Computed values

AlCl3 adsorbed on Al-terminated γ-TiAl(110) precovered with 4.4 N(CH3)2 per nm² (1.37 nm² of surface per periodic cell) was studied in RPBE//rev-vdW-DF2 (remark: the same calculation in rev-vdW-DF2 missed its lab check on clean surfaces; the surface itself rearranges; the layer rearranges into a higher form than its reference, and a lower one may exist), where its adsorption energy E_ads (negative = bound) equals 0.53 eV. Within rev-vdW-DF2, CH3CH(CH3)OH adsorbed on Ir(111) precovered with 1.9 hfac per nm² (1.61 nm² cell, hfac: hexafluoroacetylacetonate) (remark: this method missed its lab check on clean surfaces) is found to have an adsorption energy E_ads (negative = bound) of -1.00 eV.